First-principles data

Crystal & Case & Functional & Remark & 0 K thermochemical limit for the reaction [eV] \\
\hline
gas-phase dissociative electron attachment e⁻ + MoCp(CO)2 → Mo(CO)2⁻ + Cp & - & ωB97M-V//ωB97X-D3(BJ) & not checked against measurements & 3.39 \\
ionizing electron–SiH$_2$(CF$_3$) collision producing SiH$_2$ + CF$_3$⁺ + 2e in the gas phase & - & B2GP-PLYP-D3(BJ)//ωB97X-D3(BJ) & not checked against measurements & 11.70 \\
the gas-phase dissociative electron attachment e⁻ + SCl → S + Cl⁻ & - & B2GP-PLYP-D3(BJ)//ωB97X-D3(BJ) & not checked against measurements & -0.72 \\
process WCl$_6$(g) + e⁻ → WCl$_5$(g) + Cl⁺(g) + 2e⁻ & - & CCSD(T)//ωB97X-D3(BJ) & not checked against measurements; some of this molecule's thresholds have a large triples correction & 14.97 \\
reaction SiFBrI(g) + e⁻ → SiFBr⁺(g) + I(g) + 2e⁻ & - & ωB97M-V//ωB97X-D3(BJ) & not checked against measurements & 10.98 \\
reaction PH$_2$(NCO)(g) + e⁻ → PH(NCO)⁻(g) + H(g) & - & B2GP-PLYP-D3(BJ)//ωB97X-D3(BJ) & not checked against measurements & 1.65 \\
the gas-phase dissociative electron attachment e⁻ + Ru(allyl)2(CO) → Ru(allyl)(CO)⁻ + allyl & - & r2SCAN-D4//ωB97X-D3(BJ) & not checked against measurements; a ground state's spin is unsure & 1.75 \\
the gas-phase dissociative electron attachment e⁻ + CF3CH2CHF2 → CF3CH2CHF⁻ + F & parent molecule: 1,1,1,3,3-pentafluoropropane & CCSD(T)//ωB97X-D3(BJ) & not checked against measurements & 4.31 \\